Simulation summary

bare β-Si3N4(0001), band of the C-H stretch of CH3 bonded to two Si (the 3rd highest in wavenumber of 3 such; one mode per cell) at the reacting site after the step SiMe3(NMe2) → SiMe3* + NMe2*, 1.5 nm² cell | DFT-PBEsol (remark: not checked against measurements; the product may have lower forms; rough, from few k-points) | infrared band strength per cell, summed over the two in-plane axes: 1500 km/mol
bare Ir(111), band of the symmetric Si-C stretch of CH3 bonded to Si (one mode per cell) at the reacting site before the step Cl* + SiMe3* → SiMe3Cl (earlier: SiMe3Cl dissociates at its bond to Cl), 1.0 nm² cell | rev-vdW-DF2 (remark: not checked against measurements) | IR intensity per cell with the field normal to the surface: 8.8 km/mol
OH-terminated α-cristobalite SiO₂(101) with 4.9 single Si-OH groups per nm², band of the umbrella of CH3 bonded to Si (3 modes per cell) at the reacting site before the step O-SiMe3* + Sn(NMe2)4 → O-Sn(NMe2)3* + SiMe3(NMe2) (earlier: SiMe3(NMe2) binds at O-H and loses NMe2 as HNMe2), A_cell = 1.6 nm² | r2SCAN+rVV10 (remark: not checked against measurements) | IR intensity per cell with the field normal to the surface: 18 km/mol
amorphous InGaZnO4 with 6.9 OH per nm², band of the O-H stretch of OH bonded to Al and Zn (one mode per cell) at the reacting site after the step O-AlCl2* + H2O → O-AlCl(OH)* + HCl (earlier: AlCl3 monomer binds at O-H and loses Cl as HCl), 1.2 nm² cell | DFT-PBEsol (remark: not checked against measurements; one small patch, and a learned potential made the glass; the product may have lower forms; rough, from few k-points) | infrared band strength per cell, summed over the two in-plane axes: 130 km/mol
hydroxylated monoclinic HfO2(-111), with 2.3 terminal OH and 2.3 bridging OH per nm², band of the bend of OH bonded to two Hf (the highest in wavenumber of 4 such; 2 modes per cell) at the reacting site after the step (O)2HfCl2* + H2O → (O)2HfCl(OH)* + HCl (earlier: HfCl4 binds at O-H and loses Cl as HCl, then the grafted group loses Cl as HCl to another O-H), 1.3 nm² cell | r2SCAN+rVV10 (remark: not checked against measurements; the product may have lower forms) | IR intensity per cell with the field normal to the surface: 1.8 km/mol
hydroxylated hexagonal La₂O₃(0001) with 10.0 × 10¹⁴ OH per cm², band of the O-H stretch of weakly hydrogen-bonded OH bonded to three La (the lower in wavenumber of 2 such; one mode per cell) at the reacting site before the step O-H* + MoO2Cl2 → O-MoO2Cl* + HCl, A_cell = 1.2 nm² | rev-vdW-DF2 (remark: not checked against measurements; one of several forms of this termination) | IR intensity per cell with the field normal to the surface: 6.0 km/mol
otherwise H-passivated (110) surface of Si, band of the antisymmetric deformation of GeH3 bonded to Ge (mixed with the antisymmetric deformation of GeH3 bonded to Si; 2 modes per cell) at the reacting site after the step Ge2H6(g) → GeH3* + GeH3* (at two bonded surface atoms (bare Si and bare Ge)), A_cell = 1.3 nm² | rev-vdW-DF2 (remark: not checked against measurements; the product may have lower forms) | IR intensity per cell with the field normal to the surface: 0.5 km/mol
Ge(100)-(2×1):H,SH (one of each per dimer, SH at the same end of every dimer in a row), band of the Ge-S stretch of SH bonded to Ge (2 modes per cell) at the reacting site before the step S-H* + HfCl4 → S-HfCl3* + HCl, A_cell = 1.3 nm² | r2SCAN+rVV10 (remark: not checked against measurements) | IR intensity per cell with the field normal to the surface: 11 km/mol
Ru(0001) with no preadsorbed species, band of the torsion of CH3 bonded to three Ru (one mode per cell) at the reacting site after the step OMe* → O* + CH3* (earlier: OMe is adsorbed alone), A_cell = 1.0 nm² | rev-vdW-DF2 (remark: not checked against measurements; the product may have lower forms) | IR intensity per cell with the field normal to the surface: 0.0 km/mol
OH-terminated monoclinic ZrO₂(001) (7.5 bridging OH nm⁻²), band of the bend of OH bonded to two Zr (mixed with the antisymmetric Zr-O stretch of OH bonded to two Zr; the 3rd highest in wavenumber of 4 such; 4 modes per cell), A_cell = 1.1 nm² | HSE06-D3(BJ) (remark: not checked against measurements; less sure, as it couples to atoms that were held) | IR intensity per cell with the field normal to the surface: 140 km/mol
W(110) with no preadsorbed species, band of the umbrella of CH3 bonded to C (the higher in wavenumber of 2 such; one mode per cell) at the reacting site after the step Ru(dmbd)(CO)3 → Ru(dmbd)(CO)2* + CO* (dmbd = 2,3-dimethylbutadiene), A_cell = 1.1 nm² | DFT-PBEsol (remark: not checked against measurements; the product may have lower forms) | IR intensity per cell with the field normal to the surface: 0.1 km/mol
Si₀.₂₅Ge₀.₇₅(001)-2×1 (clean), band of the torsion of BH2 bonded to Si (one mode per cell) at the reacting site after the step BH3(g) → BH2* + H* (at the two atoms of one dimer (bare Si and bare Si)), A_cell = 2.5 nm² | rev-vdW-DF2 (remark: not checked against measurements; the product may have lower forms) | IR intensity per cell with the field normal to the surface: 0.0 km/mol